[PBEsol] tetragonal Ca2AgCuS2F2 (space group P-4m2) (remark: doubtful): hole effective mass m_h* harmonically averaged over directions = 0.845 mₑ